Simulation summary

Formula  Space group  Case  Method  Remark  me* [m0]  measured
cubic perovskite O3SnSr  -  -  DFT (PBEsol)  -  0.15  -
cubic CsO4Cl  F-43m  -0.5% uniaxial strain along [110]  r2SCAN meta-GGA  -  0.56  -
CdNaP  P6_3mc, #186  -  PBE+D3(BJ)  doubtful: the gap is so narrow that the bands may be inverted  0.04  -
ordered In0.5Ga1.5O3  Cm, #8  -  DFT (PBE)  -  0.18  -
NbO6Pb2Sc  Pmm2, #25  -  r2SCAN+rVV10  doubtful  0.97  -
pyrochlore-type La2O7Zr2  -  -  r2SCAN meta-GGA  -  1.07  -
GaB3SbAs3  Ima2  -  PBE+D3(BJ)  doubtful: the gap is so narrow that the bands may be inverted  0.29  -
O5TaV  P2_1/m, #11  at a pressure of 4.5 GPa  r2SCAN+rVV10  doubtful  4.11  -
Ba2BiO6Ta  R-3, #148  -  DFT (PBE)  -  0.49  -
AgCuI3K  Pmm2, #25  -  SCAN  -  0.23  -
corundum-type In2O3  R-3c  -  DFT (PBEsol)  -  0.16  In2O3 (Ia-3): electron mass 0.3 m_e (density-of-states)
GaAl2B2N5  Cm  -1% uniaxial strain along [001]  DFT-LDA  doubtful  0.45  -
monoclinic HfO2  P2_1/c, #14  ε_biax = -1.2% in the (001) plane  DFT (PBE)  -  1.33  -
K2NbO6Ta  P4/mmm, #123  -  WC  doubtful  0.40  -
O6PbSr2Ti  I4/m, #87  -  DFT (PBE)  -  0.39  -
α-LiH2N  I-4  +2.25% shear strain between [001] and [110]  PBE+D3(BJ)  -  0.56  -
alpha-NaVO3  C2/c  -2% biaxial strain in the (001) plane  DFT (PBE)  doubtful  4.81  -
O2Ti  P4_2/nmc, #137  fixed HfO2 cell  DFT (PBEsol)  -  0.68  unstrained O2Ti (anatase, I41/amd): electron mass 1 m_e (single crystal)
CdMgO6Sn2  Pmn2_1, #31  -  DFT-LDA  -  0.20  -
ordered Sn1.5Ge1.5N4  Pm, #6  ε_biax = -1% in the (001) plane  DFT (PBEsol)  -  0.17  -
AlNbC2  P63mc  on the lattice of GaNbC2  DFT (PBE)  -  0.36  -
perovskite F3NaZn  -  ε_biax = -1.5% in the (001) plane  r2SCAN meta-GGA  -  0.50  -
O4SiTi  P-6m2, #187  -  r2SCAN meta-GGA  doubtful  6.93  -
ordered Mg0.4Zn0.6O  Imm2, #44  -  RPBE  -  0.27  -
HgLiO4P  Pnma, #62  -  r2SCAN meta-GGA  -  0.43  -
ordered Sc0.75In0.25N  C2/m, #12  +1.6% (100) biaxial strain, out-of-plane dimension fixed  DFT (PBE)  -  0.48  -
Al2O6ScY  P-3m1, #164  ε_biax = -1% in the (0001) plane  DFT-LDA  -  0.43  -
Cl3I3Rb2Se  R3m, #160  at a pressure of 4 GPa  DFT (PBEsol)  doubtful  0.25  -
I6PbSnTl2  P4/m, #83  -  optB88-vdW  -  0.18  -
ClSSb  Pnma, #62  -  DFT-LDA  -  0.71  -
LaScInN3  Imm2  -  AM05  doubtful: the gap is so narrow that the bands may be inverted  0.21  -
WMo2S6  Cm  -  PBE+D3(BJ)  doubtful  0.61  -